Simulation summary

## RbCa2Cl5 [Immm], neutral Cu in an interstitial position, 32-atom supercell, elemental reference states
HSE06 results
ΔEf: 3.33 eV

## K8Na3Tl13 [R-3m], Sr replacing K (12-fold site), 1 in every 8 substituted
HSE06 results
remark: doubtful: it includes the strain energy of another functional's geometry
substitution energy E_sub: -0.44 eV

## K2CdSnS4(100) surface [C2], 17.7 Å thick film
mBEEF results
remark: doubtful: it includes the strain energy of another functional's geometry
surface energy σ: 0.28 J/m^2

## PtNi3(100) surface [I4/mmm], 3.6 Å thick film
HSE06 results
theoretical bandgap: 0.00 eV